Q: What does PBEsol on HSE06 geometries give for a vacancy–C defect pair (V_O–C_Si) in α-quartz SiO₂ (charge +1, spin 1/2, about C1 symmetry, nucleus: O with 2 Si at 1.62 Å, 1.62 Å from the atom with the most spin, the higher in isotropic coupling's size of 2 such) (remark: this charge is never the stable one)?
A: The isotropic ¹⁷O hyperfine coupling a is -96.3 MHz, the axial ¹⁷O hyperfine coupling b (A∥ = a + 2b) is -8.20 MHz, the quadrupole coupling eQVzz/h of ¹⁷O is -5.17 MHz and the net spin on the atom (in its Voronoi cell) is 0.062 electrons.

Task: estimate the hybrid DFT (HSE06) result for P on O's site in monoclinic HfO2 [P21/c] (charge 0, spin 1/2, on the O site with 3 Hf at a mean 2.08 Å, about C1 symmetry, nucleus: O with 3 Hf at 2.06 to 2.15 Å, 3.12 Å from the atom with the most spin) (remark: this charge is never the stable one).
Answer: isotropic ¹⁷O hyperfine coupling a -8.71 MHz, axial ¹⁷O hyperfine coupling b (A∥ = a + 2b) -3.14 MHz, quadrupole coupling eQVzz/h of ¹⁷O -0.81 MHz, field-gradient asymmetry η 0.60, net spin on the atom (in its Voronoi cell) 0.028 electrons and net s spin on the atom (in its PAW sphere) 0.001 electrons